{"compound": "(100) surface of β-ZrF4", "system": "reaction Zr(PEt3)* + 4 F* → Zr vacancy + ZrF4(PEt3)(g) at a top Zr atom (originally bonded to 6 F), 1.54 nm^2 surface supercell", "method": "ωB97M-V//r2SCAN+rVV10", "remark": "not checked against measurements", "desorption energy of the etch product [eV]": 4.39}
{"compound": "otherwise clean InAs(110)", "system": "reaction PH3(g) + Cl* → PH2* + HCl(g) (exchange with a surface group; the molecule's H atom bonds to the surface group's Cl atom, and the rest of the molecule stays on the surface) at a surface In atom, a neighbouring As bears H, 1.57 nm² cell", "method": "HSE06-D3(BJ)//r2SCAN+rVV10", "remark": "not checked against measurements", "adsorption energy before reaction (negative if bound) [eV]": -1.05, "reaction energy (from the separated reactants to the separated products) [eV]": 0.92}